Compound & Space group & Method & Result \\
\hline
Ga2Al4O9 & No. 165 & DFT-r2SCAN & 11 component of the elastic stiffness tensor in Voigt notation 467 GPa; 12 component of the elastic stiffness tensor in Voigt notation 172 GPa; 13 component of the elastic stiffness tensor in Voigt notation 127 GPa; 33 component of the elastic stiffness tensor in Voigt notation 458 GPa; 44 component of the elastic stiffness tensor in Voigt notation 123 GPa; 14 component of the elastic stiffness tensor in Voigt notation 21.8 GPa \\
Nb4WMn5 & No. 123 & DFT-r2SCAN & 11 component of the elastic stiffness tensor in Voigt notation 463 GPa; 12 component of the elastic stiffness tensor in Voigt notation 138 GPa; 13 component of the elastic stiffness tensor in Voigt notation 140 GPa; 33 component of the elastic stiffness tensor in Voigt notation 455 GPa; 44 component of the elastic stiffness tensor in Voigt notation 85.2 GPa; 66 component of the elastic stiffness tensor in Voigt notation 85.5 GPa \\
Li2In2Te3Se & No. 5 & r2SCAN+rVV10 & 46 component of the elastic stiffness tensor in Voigt notation 1.0 GPa \\
Ba2Mn2S5 & No. 12 & DFT-r2SCAN & 11 component of the elastic stiffness tensor in Voigt notation 65.6 GPa; 12 component of the elastic stiffness tensor in Voigt notation 37.1 GPa; 13 component of the elastic stiffness tensor in Voigt notation 30.4 GPa; 22 component of the elastic stiffness tensor in Voigt notation 88.6 GPa; 23 component of the elastic stiffness tensor in Voigt notation 30.6 GPa; 33 component of the elastic stiffness tensor in Voigt notation 86.7 GPa \\
LiMg(SO4)F & P-1 & DFT-r2SCAN & 24 component of the elastic stiffness tensor in Voigt notation 8.9 GPa; 25 component of the elastic stiffness tensor in Voigt notation 2.6 GPa; 26 component of the elastic stiffness tensor in Voigt notation -10.2 GPa; 34 component of the elastic stiffness tensor in Voigt notation -1.3 GPa; 35 component of the elastic stiffness tensor in Voigt notation -7.8 GPa; 36 component of the elastic stiffness tensor in Voigt notation -3.6 GPa \\
magnesium metavanadate & No. 15 & DFT-r2SCAN & 11 component of the elastic stiffness tensor in Voigt notation 110 GPa; 12 component of the elastic stiffness tensor in Voigt notation 43.9 GPa; 13 component of the elastic stiffness tensor in Voigt notation 40.0 GPa; 22 component of the elastic stiffness tensor in Voigt notation 84.7 GPa; 23 component of the elastic stiffness tensor in Voigt notation 33.7 GPa; 33 component of the elastic stiffness tensor in Voigt notation 114 GPa \\
Sr11In3Al4 & No. 225 & DFT-r2SCAN & 11 component of the elastic stiffness tensor in Voigt notation 43.0 GPa; 12 component of the elastic stiffness tensor in Voigt notation 17.5 GPa; 44 component of the elastic stiffness tensor in Voigt notation 18.7 GPa \\
La3Ni2Au2 & C2/m & DFT-r2SCAN & 46 component of the elastic stiffness tensor in Voigt notation -2.2 GPa \\